Calculated properties

Calculations on Pca2₁ Hf0.5Zr0.5O2 with 25% Ce on the cation sites (fully relaxed (zero stress), one Hf12Zr12Ce8O64 SQS realization, single ferroelectric domain, Voigt axes 1 ∥ long lattice vector and 3 ∥ P counted from fluorite) with HSE06 (remark: not checked against measurements; the polar phase is strongly distorted; functionals disagree widely) yield a piezoelectric coefficient e33 of -0.96 C/m². With LDA, we obtain for wurtzite Al0.67Sc0.33N with substitutional Mg (4.17% of cations) and substitutional O (4.17% of anions) (zero stress, single Al30Sc16Mg2N46O2 SQS, monodomain state) (remark: not checked against measurements) a piezoelectric coefficient e33 of 3.26 C/m², a piezoelectric coefficient e31 of -0.89 C/m², a piezoelectric coefficient e15 of -0.24 C/m² and a thin-film piezoelectric stress constant e31,f (clamped) of -3.70 C/m². Calculations on ZnO (wurtzite), Sr content 25% of cation sites (zero stress, single Zn36Sr12O48 SQS, monodomain state) with HSE06 (remark: not checked against measurements) yield a piezoelectric coefficient e33 of 1.31 C/m², a piezoelectric coefficient e31 of -0.63 C/m², a piezoelectric coefficient e15 of -0.47 C/m² and a thin-film piezoelectric stress constant e31,f (clamped) of -1.39 C/m². With PBEsol, we obtain for vacancy-compensated Ba-doped Pca2₁ HfO2, Ba on 3.12% of cation sites and vacancies on 1.56% of O sites (one Hf31BaO63 quasi-random supercell as a single-domain (111) film, equibiaxial strain of -2%, Voigt axes set with 1 on the long axis and 3 on the polarization vector counted from the fluorite structure) (remark: not checked against measurements) a piezoelectric coefficient e33 of -1.84 C/m², a piezoelectric coefficient e31 of -1.26 C/m², a piezoelectric coefficient e32 of -1.74 C/m², a piezoelectric coefficient e15 of -0.15 C/m² and a piezoelectric coefficient e24 of 0.65 C/m². Calculations on AlN (wurtzite), In content 8.33% of cation sites ((0001) layer biaxially strained by 0%, one quasi-random Al44In4N48 structure, one polar domain) with r2SCAN (remark: not checked against measurements) yield a piezoelectric coefficient e33 of 1.40 C/m², a piezoelectric coefficient e31 of -0.57 C/m², a piezoelectric coefficient e15 of -0.32 C/m² and a thin-film piezoelectric stress constant e31,f (clamped) of -0.97 C/m². Calculations on wurtzite GaN co-doped with Mg (12.5% of cation sites) and Si (12.5% of cation sites) (zero stress, single Ga36Mg6Si6N48 SQS, monodomain state) with r2SCAN+rVV10 (remark: not checked against measurements) yield a piezoelectric coefficient e33 of 0.88 C/m², a piezoelectric coefficient e31 of -0.44 C/m², a piezoelectric coefficient e15 of -0.31 C/m² and a thin-film piezoelectric stress constant e31,f (clamped) of -0.68 C/m². Calculations on AlN (wurtzite), Y content 33.3% of cation sites (zero stress, single Al32Y16N48 SQS, monodomain state) with r2SCAN+rVV10 (remark: not checked against measurements) yield a piezoelectric coefficient e33 of 2.10 C/m², a piezoelectric coefficient e31 of -0.82 C/m², a piezoelectric coefficient e15 of -0.43 C/m² and a thin-film piezoelectric stress constant e31,f (clamped) of -1.95 C/m². With r2SCAN, we obtain for cation-deficient wurtzite AlN with 2.08% of cation sites vacant to compensate Zr on 6.25% of cation sites ((0001) layer biaxially strained by -3%, one quasi-random Al44Zr3N48 structure, one polar domain) (remark: not checked against measurements) a piezoelectric coefficient e33 of 1.80 C/m², a piezoelectric coefficient e31 of -0.88 C/m², a piezoelectric coefficient e15 of -0.51 C/m² and a thin-film piezoelectric stress constant e31,f (clamped) of -1.48 C/m².